{"compound": "FeSi-type CoSi", "system": "[110] axis strained uniaxially by +1.2%", "method": "LDA", "energy relative to the unstrained cell [meV/atom]": 1.532, "uniaxial stress, positive in tension [GPa]": 3.934}
{"compound": "hexagonal KIF₂", "space_group": "No. 194", "system": "(10-10) plane strained biaxially by +3%", "method": "PBEsol", "energy relative to the unstrained cell [meV/atom]": 3.361, "mean in-plane stress, positive in tension [GPa]": 0.827}
{"compound": "trigonal Ba₃P₂O₂Se₆", "space_group": "No. 164", "system": "(0001) plane strained biaxially by +1.5%", "method": "PBEsol", "energy relative to the unstrained cell [meV/atom]": 1.862, "mean in-plane stress, positive in tension [GPa]": 0.715}
{"compound": "1T-TiS₂", "system": "under +2.4% shear between [1-100] and [11-20]", "method": "HSE06+D3(BJ)", "energy relative to the unstrained cell [meV/atom]": 2.306, "shear stress [GPa]": 1.713}